{"formula": "ScCsCl3", "sg": "No. 194", "xc": "HSEsol", "magnetic moment per atom [Bohr magnetons per atom]": 0.00}
{"formula": "Mn2V3O8", "sg": "C2/m", "xc": "r²SCAN", "volume [Å³/atom]": 10.7}
{"formula": "W3Na2O10", "sg": "No. 139", "xc": "r²SCAN", "formation enthalpy [eV atom⁻¹]": -2.27}
{"formula": "HgAgSI", "sg": "No. 51", "xc": "PBE", "density [g/cc]": 6.30, "energy relative to competing phases [meV atom⁻¹]": -2, "cohesive energy per atom [eV atom⁻¹]": 1.99, "observed": "HgAgSI (low-temperature orthorhombic): density = 6.68 g/cm³ (X-ray density)"}